* perovskite SrTiO3 with 1 La for Sr and 1 Al for Ti in 4 formula units, lowest arrangement found, (001) film clamped to the lattice of SrMoO3, space group P1, pseudocubic axes a ≤ b: PBEsol (remark: the same calculation in PBEsol on the r2SCAN+rVV10 structure missed its lab check; for one orientation of the dopants) ε∞ along a 5.52, optical dielectric constant along the b axis 5.55, high-frequency relative permittivity parallel to the c axis 5.65
* TiO2 in the rutile structure with Ti partially replaced by Al and Ta (1 and 1, respectively, in 8 formula units), lowest arrangement found, (101) film clamped to the lattice of SnO2, space group P1, the ideal rutile cell's axes: LDA (remark: the same calculation in PBEsol on the r2SCAN+rVV10 structure missed its lab check; for one orientation of the dopants) ε∞ along a 5.91, optical dielectric constant along the b axis 5.87, high-frequency relative permittivity parallel to the c axis 7.32
* Zr-doped rutile TiO2 (1 Zr replacing Ti in 8 formula units), (001) film at -2% biaxial strain, space group C2/m, the ideal rutile cell's axes a ≤ b: PBEsol (remark: the same calculation in PBEsol on the r2SCAN+rVV10 structure missed its lab check) ε∞ along a 6.98, optical dielectric constant along the b axis 6.98, high-frequency relative permittivity parallel to the c axis 8.09
* 4-formula-unit SrTiO3 perovskite supercell with 1 Zn substituted for Sr, stress-free, space group Pm, pseudocubic axes a ≤ b ≤ c: PBEsol on r2SCAN+rVV10 geometries (remark: this method missed its lab check) ε∞ along a 6.18, optical dielectric constant along the b axis 5.94, high-frequency relative permittivity parallel to the c axis 5.35
* rocksalt MgO, (111) film at -2% biaxial strain, space group R-3m, pseudocubic axes a ≤ b ≤ c: PBEsol (remark: the same calculation in PBEsol on the r2SCAN+rVV10 structure missed its lab check) ε∞ along a 3.14, optical dielectric constant along the b axis 3.14, high-frequency relative permittivity parallel to the c axis 3.14
* 8-formula-unit SrTiO3 perovskite supercell with 4 Sn substituted for Ti, one quasi-random cell, stress-free, space group Cc, pseudocubic axes a ≤ b ≤ c: PBEsol (remark: the same calculation in PBEsol on the r2SCAN+rVV10 structure missed its lab check; its symmetry isn't settled) ε∞ along a 5.02, optical dielectric constant along the b axis 4.98, high-frequency relative permittivity parallel to the c axis 4.98
* perovskite CaHfO3, (001) film at -1% biaxial strain, space group P21/m, pseudocubic axes a ≤ b: PBEsol on r2SCAN+rVV10 geometries (remark: this method missed its lab check) ε∞ along a 4.46, optical dielectric constant along the b axis 4.39, high-frequency relative permittivity parallel to the c axis 4.48
* rutile-phase TiO2, (001) film at +2% biaxial strain, space group I-4, the ideal rutile cell's axes a ≤ b: PBEsol (remark: the same calculation in PBEsol on the r2SCAN+rVV10 structure missed its lab check) ε∞ along a 6.73, optical dielectric constant along the b axis 6.73, high-frequency relative permittivity parallel to the c axis 8.55
* rutile-phase TiO2 containing 2 Sc in place of Ti and 1 vacant O site per 8 formula units, lowest arrangement found, stress-free, space group Imm2, the ideal rutile cell's axes a ≤ b: PBEsol on r2SCAN+rVV10 geometries (remark: this method missed its lab check) ε∞ along a 5.77, optical dielectric constant along the b axis 5.77, high-frequency relative permittivity parallel to the c axis 6.44
* (001) SrTiO3/LaAlO3 perovskite SL, 1 and 1 cation planes in turn, stress-free, space group P4bm, pseudocubic axes a ≤ b: PBEsol (remark: the same calculation in PBEsol on the r2SCAN+rVV10 structure missed its lab check) ε∞ along a 5.41, optical dielectric constant along the b axis 5.41, high-frequency relative permittivity parallel to the c axis 5.25
* NdScO3 in its perovskite form, stress-free, space group Pnma, pseudocubic axes a ≤ b ≤ c: PBEsol on r2SCAN+rVV10 geometries (remark: this method missed its lab check) ε∞ along a 4.81, optical dielectric constant along the b axis 5.04, high-frequency relative permittivity parallel to the c axis 5.04
* anatase TiO2 with 1 N for O and 1 interstitial H in 8 formula units, lowest arrangement found, stress-free, space group Cm, the ideal anatase cell's axes a ≤ b: PBEsol (remark: the same calculation in PBEsol on the r2SCAN+rVV10 structure missed its lab check) ε∞ along a 6.95, optical dielectric constant along the b axis 7.11, high-frequency relative permittivity parallel to the c axis 6.33